Computed values

Formula & System & Functional & Remark & Result \\
\hline
non-crystalline In–Ga–Zn oxide with [In]:[Ga]:[Zn] = 1:4:1 & Ga atom (with a share of the trapped electrons; neighbours O at 1.88, 1.90 and 1.91 Å; nearest metal Ga at 2.44 Å; 2.62 Å from the defect) at an O vacancy holding one H (charge -1; as H on metal; the missing O was bonded to 1 In, 2 Ga and 1 Zn; nearest metals Ga at 1.7 Å, Zn at 2.1 Å, In at 2.3 Å, Ga at 2.6 Å and Ga at 3.4 Å) & HSE06 on r2SCAN geometries & such values missed their lab check; a learned potential made the glass; metals trap two of the electrons, and in HSE06 such forms are almost never as stable as charge +1; includes a lasting rearrangement of the glass & quadrupole coupling C_Q of ⁷¹Ga -16.9 MHz; field-gradient asymmetry η 0.86 \\
gallium zinc oxide (amorphous, 5 Ga per 1 Zn) & Ga atom (bonded to 4 O at 1.80 to 1.93 Å), undefected host, quenched structure no. 6 & LAK on r2SCAN geometries & such values missed their lab check; a learned potential made the glass & quadrupole coupling C_Q of ⁷¹Ga -23.8 MHz \\
indium gallium oxide (amorphous, 1 In per 5 Ga) & Ga atom (bonded to 4 O at 1.79 to 1.92 Å), undefected host, quenched structure no. 3 & LAK on r2SCAN geometries & such values missed their lab check; a learned potential made the glass & quadrupole coupling C_Q of ⁷¹Ga 14.4 MHz \\
amorphous In-Ga-Zn oxide (In:Ga:Zn = 1:3:2) & Ga atom (bonded to 4 O; 3.38 Å from the defect) at an O vacancy with one H 2.6 Å away (charge -1; as H on metal; the missing O was bonded to 1 Ga and 3 Zn; the metals nearest to the vacant site are Ga at 1.5 Å, Zn at 1.7 Å, Zn at 1.8 Å, Zn at 3.0 Å and Ga at 3.3 Å) & LAK on r2SCAN geometries & such values missed their lab check; a learned potential made the glass; metals trap two of the electrons, and in HSE06 such forms are almost never as stable as charge +1 & quadrupole coupling C_Q of ⁷¹Ga -22.5 MHz \\
non-crystalline In–Ga–Zn oxide with [In]:[Ga]:[Zn] = 3:2:1 & Ga atom (bonded to 4 O and 1 H; to 4 O without the defect; 1.92 Å from the defect) at interstitial H (charge -1; as H on metal; nearest metals Ga at 1.7 Å, Ga at 1.9 Å, Ga at 2.8 Å, Ga at 2.9 Å and In at 3.3 Å) & r2SCAN meta-GGA & such values missed their lab check; a learned potential made the glass; usually not the lowest form at this charge & quadrupole coupling C_Q of ⁷¹Ga 15.5 MHz; field-gradient asymmetry η 0.60 \\
gallium zinc oxide (amorphous, 1 Ga per 1 Zn) & Ga atom (bonded to 5 O; 3.50 Å from the defect) at an O vacancy (charge 0; the missing O was bonded to 1 Ga and 3 Zn; nearest metals Zn at 1.6 Å, Zn at 1.6 Å, Zn at 1.9 Å, Ga at 2.2 Å and Ga at 3.2 Å) & LAK on r2SCAN geometries & such values missed their lab check; a learned potential made the glass & quadrupole coupling C_Q of ⁷¹Ga -8.9 MHz \\
non-crystalline InGaZnO4 formed by cooling at 3 kelvin per picosecond & Ga atom (bonded to 4 O; 3.40 Å from the defect) at an O vacancy holding one H (charge -1; as H on metal; the missing O was bonded to 1 In, 1 Ga and 2 Zn; nearest metals Zn at 1.3 Å, Ga at 1.9 Å, Zn at 1.9 Å, In at 2.6 Å and Ga at 3.2 Å) & r2SCAN meta-GGA & such values missed their lab check; a learned potential made the glass; it may ionize in a larger cell; metals trap two of the electrons, and in HSE06 such forms are almost never as stable as charge +1 & quadrupole coupling C_Q of ⁷¹Ga 10.8 MHz; field-gradient asymmetry η 0.68 \\
non-crystalline Ga2O3 & Ga atom (bonded to 4 O; 3.53 Å from the defect) at interstitial H (charge -1; as H on metal; nearest metals Ga at 1.5 Å, Ga at 2.5 Å, Ga at 2.8 Å, Ga at 3.2 Å and Ga at 3.4 Å) & r2SCAN meta-GGA & such values missed their lab check; a learned potential made the glass; usually not the lowest form at this charge & quadrupole coupling C_Q of ⁷¹Ga -16.8 MHz; field-gradient asymmetry η 0.76 \\
indium gallium oxide (amorphous, 2 In per 1 Ga) & Ga atom (bonded to 5 O; 3.31 Å from the defect) at interstitial H (charge -1; as H on metal; nearest metals Ga at 1.7 Å, In at 2.2 Å, In at 2.8 Å, Ga at 2.9 Å and Ga at 3.1 Å) & HSE06 on r2SCAN geometries & such values missed their lab check; a learned potential made the glass; the structure isn't a minimum in HSE06; usually not the lowest form at this charge & quadrupole coupling C_Q of ⁷¹Ga -15.9 MHz \\
gallium zinc oxide (amorphous, 2 Ga per 1 Zn) & Ga atom (bonded to 4 O and 1 H; to 4 O without the defect; 1.75 Å from the defect) at an O vacancy holding one H (charge -1; as H on metal; the missing O was bonded to 2 Ga and 2 Zn; nearest metals Ga at 1.8 Å, Zn at 2.1 Å, Zn at 2.1 Å, Ga at 2.4 Å and Ga at 3.3 Å) & HSE06 on r2SCAN geometries & such values missed their lab check; a learned potential made the glass; metals trap two of the electrons; includes a lasting rearrangement of the glass & quadrupole coupling C_Q of ⁷¹Ga 7.2 MHz \\
amorphous In-Ga oxide (In:Ga = 1:1) & Ga atom (bonded to 5 O at 1.84 to 2.02 Å), defect-free, quenched sample 5 & r2SCAN with semicore states & such values missed their lab check; a learned potential made the glass; the sign means little, as η is near 1 & quadrupole coupling C_Q of ⁷¹Ga -9.4 MHz \\
non-crystalline In–Ga–Zn oxide with [In]:[Ga]:[Zn] = 2:3:1 & Ga atom (bonded to 5 O; 3.16 Å from the defect) at an O vacancy (charge 0; the missing O was bonded to 1 In and 2 Ga; nearest metals Ga at 1.6 Å, In at 1.7 Å, Ga at 2.8 Å, Ga at 3.2 Å and Ga at 3.6 Å) & HSE06 on r2SCAN geometries & such values missed their lab check; a learned potential made the glass; includes a lasting rearrangement of the glass & quadrupole coupling C_Q of ⁷¹Ga 15.4 MHz \\
non-crystalline In–Ga–Zn oxide with [In]:[Ga]:[Zn] = 3:1:1 & Ga atom (bonded to 4 O; 3.25 Å from the defect) at an O vacancy with one H 2.2 Å away (charge -1; as H on metal; the missing O was bonded to 2 In and 1 Zn; the metals nearest to the vacant site are In at 1.6 Å, Zn at 1.7 Å, In at 2.4 Å, Ga at 3.3 Å and In at 3.5 Å) & LAK on r2SCAN geometries & such values missed their lab check; a learned potential made the glass; it may ionize in a larger cell; metals trap two of the electrons, and in HSE06 such forms are almost never as stable as charge +1; the sign means little, as η is near 1 & quadrupole coupling C_Q of ⁷¹Ga 22.1 MHz \\
gallium zinc oxide (amorphous, 1 Ga per 5 Zn) & Ga atom (bonded to 4 O; 2.46 Å from the defect) at interstitial H (charge +1; as a hydroxyl; nearest metals Zn at 2.4 Å, Ga at 2.5 Å, Zn at 2.6 Å, Ga at 2.6 Å and Zn at 2.8 Å) & r2SCAN meta-GGA & such values missed their lab check; a learned potential made the glass & quadrupole coupling C_Q of ⁷¹Ga 15.1 MHz; field-gradient asymmetry η 0.79 \\
amorphous In-Ga-Zn oxide (In:Ga:Zn = 1:1:4) & Ga atom (bonded to 4 O; to 5 O without the defect; 2.32 Å from the defect) at an O vacancy (charge +2; the missing O was bonded to 1 In, 1 Ga and 2 Zn; nearest metals Zn at 2.1 Å, Zn at 2.3 Å, Ga at 2.3 Å, In at 2.6 Å and Ga at 2.9 Å) & HSE06 on r2SCAN geometries & such values missed their lab check; a learned potential made the glass & quadrupole coupling C_Q of ⁷¹Ga -13.9 MHz \\
amorphous In-Ga-Zn oxide (In:Ga:Zn = 1:1:2) & Ga atom (bonded to 4 O; to 5 O without the defect; 3.23 Å from the defect) at interstitial H (charge +1; as a hydroxyl; nearest metals Ga at 2.5 Å, Zn at 2.6 Å, Ga at 2.7 Å, In at 2.7 Å and In at 2.8 Å) & r2SCAN meta-GGA & such values missed their lab check; a learned potential made the glass; includes a lasting rearrangement of the glass & quadrupole coupling C_Q of ⁷¹Ga -21.0 MHz; field-gradient asymmetry η 0.60 \\
gallium zinc oxide (amorphous, 1 Ga per 2 Zn) & Ga atom (neighbours O at 1.84, 1.87, 1.88 and 1.88 Å; nearest metal Zn at 2.87 Å; 2.49 Å from the defect) at interstitial H (charge +1; as a hydroxyl; nearest metals Zn at 2.3 Å, Zn at 2.4 Å, Ga at 2.5 Å, Zn at 2.8 Å and Zn at 3.0 Å) & HSE06 on r2SCAN geometries & such values missed their lab check; a learned potential made the glass; the sign means little, as η is near 1 & quadrupole coupling C_Q of ⁷¹Ga -13.5 MHz; field-gradient asymmetry η 0.97 \\
non-crystalline In–Ga–Zn oxide with [In]:[Ga]:[Zn] = 2:1:2 & Ga atom (bonded to 4 O; 3.51 Å from the defect) at an O vacancy (charge +2; the missing O was bonded to 2 In, 1 Ga and 1 Zn; nearest metals Ga at 1.6 Å, Zn at 1.9 Å, In at 2.5 Å, In at 2.7 Å and In at 3.3 Å) & HSE06 on r2SCAN geometries & such values missed their lab check; a learned potential made the glass; includes a lasting rearrangement of the glass & quadrupole coupling C_Q of ⁷¹Ga -9.2 MHz \\
non-crystalline In–Ga–Zn oxide with [In]:[Ga]:[Zn] = 5:1:6 & Ga atom (bonded to 4 O at 1.80 to 1.85 Å), undefected host, quenched structure no. 7 & r2SCAN with semicore states & such values missed their lab check; a learned potential made the glass & quadrupole coupling C_Q of ⁷¹Ga -9.4 MHz \\
indium gallium oxide (amorphous, 1 In per 2 Ga) & Ga atom (bonded to 5 O; 3.39 Å from the defect) at an O vacancy (charge 0; the missing O was bonded to 2 In and 1 Ga; nearest metals Ga at 1.5 Å, In at 1.8 Å, In at 2.3 Å, Ga at 3.4 Å and Ga at 3.4 Å) & r2SCAN meta-GGA & such values missed their lab check; a learned potential made the glass & quadrupole coupling C_Q of ⁷¹Ga 22.3 MHz; field-gradient asymmetry η 0.60 \\
non-crystalline In–Ga–Zn oxide with [In]:[Ga]:[Zn] = 1:2:1 & Ga atom (bonded to 5 O at 1.86 to 2.03 Å), undefected host, quenched structure no. 7 & r2SCAN with semicore states & such values missed their lab check; a learned potential made the glass & quadrupole coupling C_Q of ⁷¹Ga -16.3 MHz \\